Ru solute at the Σ5 (310)[001] STGB in bcc Mo, substituted for Mo, areal solute concentration 6.37 atoms/nm²
functional: r2SCAN + Landauer transport
remark: this method missed its lab check on pure metals' clean boundaries; may not be converged
specific resistance added to the clean boundary's: 0.096 fΩ m²
specific resistance: 0.764 fΩ m²
mean electron reflection probability: 48.4 %
Landauer conductance per area: 0.6333 ×10¹⁵ S/m²

interstitial C at the asymmetric 53° grain boundary (12 -10 -2 3)/(-4 -6 10 13) in hcp Ru, site ranked 3 of 123 from the most stable by a learned potential, 0.77 solute atoms per nm²
functional: r2SCAN + Landauer transport
remark: this method missed its lab check on pure metals' clean boundaries
specific resistance added to the clean boundary's: -0.007 fΩ m²
specific resistance: 0.779 fΩ m²
mean electron reflection probability (incident from the (12 -10 -2 3) grain): 51.6 %
mean electron reflection probability (incident from the (-4 -6 10 13) grain): 58.9 %
Landauer conductance per area: 0.7091 ×10¹⁵ S/m²

Σ = 13 (510)[001] symmetrical tilt grain boundary decorated with sulfur in face-centred cubic Cu, substituted for Cu, areal solute concentration 1.02 atoms/nm²
functional: PBEsol + Landauer transport
remark: the same calculation in r2SCAN missed its lab check on pure metals' clean boundaries; may not be converged
specific resistance added to the clean boundary's: 0.119 fΩ m²
specific resistance: 0.230 fΩ m²
mean electron reflection probability: 20.7 %
Landauer conductance per area: 0.8983 ×10¹⁵ S/m²

Cl at the (221)[1-10] Σ9 STGB of fcc Ir, substituted for Ir, areal solute concentration 1.13 atoms/nm²
functional: PBEsol + Landauer transport
remark: the same calculation in r2SCAN missed its lab check on pure metals' clean boundaries; may not be converged
specific resistance added to the clean boundary's: 0.049 fΩ m²
specific resistance: 0.659 fΩ m²
mean electron reflection probability: 56.6 %
Landauer conductance per area: 0.8583 ×10¹⁵ S/m²

P substituting for Al at the Σ3 (112)[1-10] symmetric tilt grain boundary in CsCl-type RuAl, 4.59 solute atoms per nm²
functional: r2SCAN + Landauer transport
remark: this method missed its lab check on pure metals' clean boundaries; the solute hardly binds there; the solute's site lies off the boundary plane; may not be converged
specific resistance added to the clean boundary's: 0.196 fΩ m²
specific resistance: 0.852 fΩ m²
mean electron reflection probability: 53.8 %
Landauer conductance per area: 0.6316 ×10¹⁵ S/m²

P solute at the Rh Σ5(210)[001] STGB (fcc), interstitial segregant, 1.24 atoms/nm² of boundary
functional: PBEsol + Landauer transport
remark: the same calculation in r2SCAN missed its lab check on pure metals' clean boundaries; may not be converged
specific resistance added to the clean boundary's: 0.012 fΩ m²
specific resistance: 0.330 fΩ m²
mean electron reflection probability: 43.5 %
Landauer conductance per area: 1.320 ×10¹⁵ S/m²

W substituting for Ti at the (011) twin boundary in C54 TiSi2, 3.53 solute atoms per nm², with a the shortest axis and c the longest
functional: PBEsol + Landauer transport
remark: the same calculation in r2SCAN missed its lab check on pure metals' clean boundaries; the solute hardly binds there; the solute's site lies off the boundary plane; may not be converged
specific resistance added to the clean boundary's: 0.567 fΩ m²
specific resistance: 1.35 fΩ m²
mean electron reflection probability: 45.2 %
Landauer conductance per area: 0.3348 ×10¹⁵ S/m²

interstitial B atom at the (210) boundary of a Σ5 [001] symmetric tilt bicrystal of CsCl-type NiAl, 2.73 at/nm² of solute
functional: PBEsol + Landauer transport
remark: the same calculation in r2SCAN missed its lab check on pure metals' clean boundaries; may not be converged
specific resistance added to the clean boundary's: 0.077 fΩ m²
specific resistance: 0.860 fΩ m²
mean electron reflection probability: 46.8 %
Landauer conductance per area: 0.5446 ×10¹⁵ S/m²

interstitial B at the Σ11 (113)[1-10] symmetric tilt grain boundary in fluorite CoSi2, 2.13 at/nm² of solute
functional: PBEsol + Landauer transport
remark: the same calculation in r2SCAN missed its lab check on pure metals' clean boundaries; may not be converged
specific resistance added to the clean boundary's: 0.8 fΩ m²
specific resistance: 2.68 fΩ m²
mean electron reflection probability: 68.4 %
Landauer conductance per area: 0.2557 ×10¹⁵ S/m²

Cl substituting for Al at the Σ5 (210)[001] symmetric tilt grain boundary in L12 Al3Sc, 2.68 solute atoms per nm²
functional: LAK + Landauer transport
remark: the same calculation in r2SCAN missed its lab check on pure metals' clean boundaries; the solute changed the boundary's structure
specific resistance added to the clean boundary's: 0.62 fΩ m²
specific resistance: 2.19 fΩ m²
mean electron reflection probability: 55.7 %
Landauer conductance per area: 0.2545 ×10¹⁵ S/m²